C at the Σ13 (510)[001] STGB in bcc Mo, one solute atom per 0.76 nm² by r²SCAN (remark: not checked against measurements) => free-surface segregation energy from an interstitial site in bulk Mo (negative if bound) (solute left where the cleavage finds it) -2.77 eV
H at the coincidence boundary between Mo (001) and TiN (001), one solute atom per 0.79 nm², matched at 8:9 surface cells, rotated by 45°, TiN strained by -0.7% and -0.7% by r²SCAN (remark: not checked against measurements; an idealized interface, with no sites tried inside the TiN) => free-surface segregation energy from an interstitial site in bulk Mo (negative if bound) (solute on the TiN fracture surface) -0.42 eV